Relaxed structures from a DFT study of the gas-phase protolysis Ta(CH3)3Cl2 + CH3C(O)OH → Ta(CH3C(O)O)(CH3)3Cl + HCl

They can include metastable forms and fragments. Learned potentials proposed many of the starting structures.

A free molecule (5 C, 1 Cl, 12 H, 2 O and 1 Ta atoms, singlet), relaxed in ωB97X-D3(BJ):
21
pbc="F F F"
Ta -0.194 -0.528 0.565
C -2.19 -1.229 1.029
H -2.887 -1.154 0.181
H -2.608 -0.653 1.871
H -2.127 -2.284 1.343
C -1.392 1.213 0.037
H -2.015 0.922 -0.827
H -2.072 1.504 0.852
H -0.796 2.091 -0.252
C -0.06 -2.154 -0.816
H 0.998 -2.327 -1.078
H -0.592 -1.875 -1.742
H -0.495 -3.081 -0.413
C 2.783 1.946 -0.683
H 3.316 1.479 -1.521
H 2.336 2.888 -1.04
H 3.463 2.175 0.147
C 1.669 1.064 -0.216
O 1.044 0.3 -1.026
O 1.281 1.054 0.991
Cl 0.538 -1.352 2.597

The reactants' complex (5 C, 2 Cl, 13 H, 2 O and 1 Ta atoms, singlet), relaxed in ωB97X-D3(BJ):
23
pbc="F F F"
Ta -0.193 -1.177 -0.391
C 1.947 -0.891 -0.252
H 2.318 0.016 -0.75
H 2.347 -1.773 -0.791
H 2.323 -0.916 0.781
C -2.059 -0.35 0.332
H -2.307 0.641 -0.074
H -2.809 -1.076 -0.043
H -2.126 -0.32 1.428
C -0.607 -2.722 -1.826
H -1.562 -2.508 -2.336
H 0.178 -2.726 -2.603
H -0.664 -3.725 -1.378
Cl -0.28 0.276 -2.302
Cl -0.145 -2.683 1.355
C 0.632 2.941 1.944
H -0.219 3.629 2.062
H 0.776 2.359 2.861
H 1.523 3.549 1.73
C 0.363 2.021 0.79
O 0.265 0.809 0.91
O 0.235 2.646 -0.37
H 0.06 1.981 -1.078

A free molecule (5 C, 1 Cl, 12 H, 2 O and 1 Ta atoms, singlet), relaxed in ωB97X-D3(BJ):
21
pbc="F F F"
Ta -0.729 -0.53 0.243
C -0.096 -1.16 2.194
H 1.005 -1.244 2.193
H -0.539 -2.132 2.463
H -0.374 -0.417 2.96
C -1.817 1.296 -0.208
H -2.552 1.087 -1.004
H -2.376 1.612 0.689
H -1.175 2.128 -0.534
C -0.442 -2.187 -1.088
H 0.642 -2.322 -1.249
H -0.904 -1.991 -2.071
H -0.87 -3.112 -0.672
C 2.388 1.868 -0.842
H 1.956 2.847 -1.106
H 3.083 2.01 -0.005
H 2.901 1.467 -1.725
C 1.262 0.971 -0.44
O 0.856 0.899 0.762
O 0.633 0.262 -1.287
Cl -2.85 -1.352 0.726
